Computed values

Crystal & System & Theory & Remark & Result \\
\hline
amorphous In-Ga oxide (In:Ga = 1:5) & O atom (bonded to 3 Ga; 2.55 Å from the defect) at interstitial H (charge +1; as a hydroxyl; nearest metals Ga at 2.5 Å, Ga at 2.5 Å, Ga at 2.7 Å, Ga at 2.8 Å and Ga at 3.1 Å) & r²SCAN & not checked against measurements; a learned potential made the glass; without the cell's charged background, about 0.2 eV higher per unit of positive charge; with the core hole its sign may differ & O 1s binding energy shift without final-state effects, relative to the O average in the defect-free film 0.35 eV; O 1s binding energy shift without final-state effects, relative to the same atom in the absence of the defect 0.15 eV \\
otherwise H-terminated 4H-SiC(000$\bar{1}$) with bilayer steps & reaction SiCl4(g) → SiCl3* + Cl* (dissociative adsorption; SiCl3 goes to the C atom and Cl to the Si atom) at an atom of a step's edge and a top atom bonded to it (bare Si and bare C), 2.62 nm² cell & transition-state theory on r2SCAN+rVV10 & this method missed its lab check on barriers & log10 of the rate in s⁻¹ per unoccupied site for gas-phase reactant at 1 Torr crossing the barrier at 1100 °C 2.3; log10 of the rate in s⁻¹ per unoccupied site for gas-phase reactant at 1 Torr crossing the barrier at 1350 °C 2.3; log10 of the rate in s⁻¹ per unoccupied site for gas-phase reactant at 1 Torr crossing the barrier at 1600 °C 2.3; log k (base 10, s⁻¹) referenced to the adsorbed state, T = 1100 °C 11.3 \\